Calculated properties

[r2SCAN on HSE06 geometries] HfO2 (Pca21), Sc atom occupying a Hf lattice site paired with a Si atom occupying a Hf lattice site, charge -2, spin 1/2, about C1 symmetry, nucleus: O with 1 Si at 1.70 Å and 2 Hf at 2.09 to 2.24 Å, 1.7 Å from the atom with the most spin (remark: the electron may be partly the host's own; in a test radical the isotropic part was over 25% off the all-electron value): isotropic ¹⁷O hyperfine coupling a = -38.8 MHz, axial ¹⁷O hyperfine coupling b (A∥ = a + 2b) = -6.31 MHz
[PBEsol ΔSCF on r2SCAN+rVV10 geometries] bare GaAs(110), C atom (in C6H14N; bonded to 3 H and C; one of 4 alike) of the adsorbed product of the step SiH3(NiPr2) → SiH3* + NiPr2*, coverage 0.74 per nm² (remark: not checked against measurements; the product may have lower forms): core-level C 1s binding-energy shift (relative to C bonded to 3 H and C in gaseous SiH3(NiPr2)) = -1.33 eV
[r2SCAN meta-GGA] Ta_Al at the Σ3 (111)[1-10] STGB in CsCl-type IrAl, segregation site: most open Al, boundary area per solute atom = 0.62 nm² (remark: not checked against measurements): segregation energy from a substitutional site in bulk IrAl (negative if bound) = -2.34 eV
[ωB97M-V/SMD//B3LYP-D4] Si–O bond cleavage in SiF3-OAl(OH)2(H2O) (aluminum silicate cluster model) by OH⁻ in aqueous solution, explicit solvation by 3 further H2O, 1 mol dm⁻³ etchant, by an associative mechanism (remark: this method missed its lab check; rough, as its top isn't a saddle; the metal has fewer neighbors than in many solids, so may react far more easily than its film; the metal may hold too few waters; forms with a further bridge, which can be much lower, were left out): Gibbs energy barrier at 25 °C (largest rise from the reactants or any minimum reached first) = 35.1 kJ/mol, log10 of the Eyring rate per bond in s⁻¹ (25 °C, 1 mol/L of etchant) = 6.6
[r2SCAN molecular dynamics] clean W(100), one impact of a neutral 25 eV He atom, θ = 0°, trajectory passing 1.18 Å from one outermost W and 1.79 Å from a second outermost W, substrate at 0 K (remark: not checked against measurements; one trajectory, not a mean): number of the slab's bonds left broken = 0.00
[r2SCAN meta-GGA] a-InGaO (In:Ga = 2:1), O atom (bonded to 4 In; 3.60 Å from the defect) at an O vacancy (charge 0; the missing O was bonded to 2 In and 1 Ga; nearest metals Ga at 1.5 Å, In at 1.9 Å, In at 2.4 Å, In at 3.2 Å and Ga at 3.3 Å) (remark: not checked against measurements; a learned potential made the glass; with the core hole its sign may differ): initial-state O 1s binding-energy shift (relative to its element's mean in the defect-free film) = -0.58 eV, initial-state O 1s binding-energy shift (relative to the same atom without the defect) = 0.00 eV
[RPBE] gold volume diffusion in crystalline fcc rhodium (remark: the same calculation in r2SCAN missed its lab check): energy of the substitutional Au above the most stable state of Au there = 0.00 eV, energy of the pair of substitutional Au and a vacancy on Rh sites above the most stable state of Au there = 1.46 eV
[r2SCAN+rVV10] Eu-doped antipolar orthorhombic Pbca ZrO2 with 6.25% Eu on the cation sites and 1.56% charge-compensating O vacancies on the O sites, fully relaxed, single Zr30Eu2O63 SQS (remark: not checked against measurements): energy relative to the polar Pca21 phase = -7.9 meV per formula unit
[a mean-field microkinetic model on rev-vdW-DF2 (worse than guessing on published processes)] thermal ALD of Ru on Ru(0001) from Ru(hfac)2(CO)2, then H2, doses: 10 Pa for 2 s then 100 Pa for 10 s, with 5 s purges, hfac: hexafluoroacetylacetonate (remark: this model missed its lab check; the model has no sink for the precursor's carbon, so any that stays limits growth; self-limited growth, with solid C favoured; the cycles swing, perhaps falsely, and their mean is taken): net Ru growth per cycle (300 °C) = 0.34 atoms/nm²
[rev-vdW-DF2] O loss from IrO(acac)* to give Ir(acac)* and O* on Ir(100), acac: acetylacetonate (remark: this method missed its lab check): activation barrier from the adsorbed reactant = 0.74 eV
[r2SCAN meta-GGA] diffusion of the pair of substitutional Mo and a vacancy on Si sites along the (131) twin boundary in C54 TiSi2, with a the shortest axis and c the longest (remark: not checked against measurements): migration barrier (along [10-1]) = 1.92 eV, migration barrier (in the plane, perpendicular to [10-1]) = 2.57 eV, migration barrier in the easiest direction minus the bulk's = 0.72 eV, migration barrier in the easiest direction minus the bulk's, plus the segregation energy = -1.24 eV
[rev-vdW-DF2] elementary step Al(CH3)2Cl* → Al(CH3)2* + Cl* over Al/Rh-terminated RhAl(110) with 15.8 Al adatoms per nm², 1.01 nm² of surface per periodic cell (remark: the surface itself rearranges): Al-Cl distance in the transition state (breaking bond) = 3.19 Å, magnitude of the transition state's imaginary frequency (rigid slab) = 54 cm-1, net Bader charge on the adsorbate in the transition state = -0.59 e, zero-point correction to the forward barrier = -0.02 eV
[HSE06 on r2SCAN+rVV10 geometries] polar o-HfO2 co-doped on the cation sublattice with Al (6.25%) and W (3.12%), unstressed, one Hf29Al2WO64 SQS, uniform polarization inversion, SA-type oxygen displacement across the cation planes, Pbcm structure on the path (remark: not checked against measurements): switching barrier = 195.6 meV per formula unit
[r2SCAN meta-GGA] O vacancy near the interface of SiO2 on Si3N4 (model 2), d = 0.6 Å from interface 1 into a-SiO2, local coordination 2 × Si (remark: one site in one model; shallow levels aren't counted): stable charge with the Fermi level at the VBM of amorphous Si3N4 = 2 e, stable charge with the Fermi level at the CBM of amorphous Si3N4 = -1 e
[r2SCAN+rVV10] polar o-ZrO2 co-doped on the cation sublattice with Sr (6.25%) and Mo (6.25%), zero stress, single Zr28Sr2Mo2O64 SQS cell, homogeneous polarization switching with polar and spacer layers interchanged: mean travel of the anions relative to the cations = 0.551 Å, effective charge of an anion over its travel = -1.99 e
[HISS] Si vacancy near the relaxed Si0.75Ge0.25(001)/SiO2 interface, at a depth of 3.8 Å in the Si0.75Ge0.25 from interface 1, with 1 Ge + 3 Si as nearest neighbors (remark: one site in one model; one charge is only metastable; includes a wider rearrangement of the stack; the carrier is trapped on other atoms nearby; its rebonding leaves an atom further out short of a bond; the defect moves or rebonds away from this site; the same calculation in HSE06 missed its lab check): transition level above valence band of Si0.75Ge0.25 (0/-2) = 1.48 eV